First-principles data

| crystal | symmetry | functional | remark | magnetic moment [μB per atom] |
|---|---|---|---|---|
| Li6Zr2O7 | C2/c | DFT (r2SCAN) | - | 0.0 |
| LaN3 | C2/m | DFT (PBE) | - | 0.0 |
| Ga6CaSr2 | P6/mmm | DFT (r2SCAN) | - | 0.0 |
| In2Ba3P4 | C2/c | r²SCAN+rVV10 | - | 0.0 |
| HgSeO2F | P-1 | DFT (r2SCAN) | - | 0.0 |
| AgBiHgI6 | P312 | r²SCAN+rVV10 | - | 0.0 |
| TbFeC2 | Amm2 | DFT (r2SCAN) | 4f moments left out | 0.0 |
| BeLiP | R-3m | r²SCAN+rVV10 | - | 0.0 |
| SnClF | P21/m | r²SCAN+rVV10 | - | 0.0 |
| PtLi2Si | P4/nmm | DFT (r2SCAN) | - | 0.0 |
| Pb3WO6 | R3 | DFT (r2SCAN) | - | 0.0 |
| silver(II) oxide | P4/mbm | DFT (r2SCAN) | the magnetic order is undecided | 0.1 |